Simulation summary

rock-salt KBr by HSE06+D3 → formation energy per atom -2.0 eV per atom; vs observed: formation enthalpy = -393.8 kJ/mol, or -2.0407 eV/atom (B1, 298.15 K)